Within PBEsol on HSE06 geometries, Cl on O's site next to Ga on Zr's site in monoclinic ZrO2 (P21/c) (charge +1, spin 1/2, on the O site with 3 Zr at a mean 2.09 Å, about C1 symmetry, nucleus: O with 2 Zr at 2.05 to 2.11 Å and 1 O at 2.26 Å, with the most spin) (remark: this charge is never the stable one) is found to have an isotropic ¹⁷O HFCC of -31.5 MHz, a ¹⁷O anisotropic HFCC A_aniso (A∥ = A_iso + 2A_aniso) of -78.3 MHz, an eQV_zz/h at the ¹⁷O nucleus of -8.34 MHz and a Voronoi spin population of the atom of 0.514 electrons.